Calculated properties

transfer of one hydrogen atom from AlH(CH₃)₂* to the surface, leaving Al(CH₃)₂*, on NiAl(110) (Al/Ni-terminated, 8.5 preadsorbed CO/nm²), slab cell with a surface area of 0.94 nm² by harmonic transition-state theory on r2SCAN+rVV10//rev-vdW-DF2 (remark: the same calculation in rev-vdW-DF2 missed its lab check on clean surfaces' barriers; the products may have a lower form, or attract) => log10 k_b (s⁻¹ per site, unit coverages) at 300 °C 7.7
the gas-phase dissociation La(SH)2 → La(SH) + SH by r2SCAN-D4//ωB97X-D3(BJ) (remark: not checked against measurements) => bond cleavage energy at 0 K 3.75 eV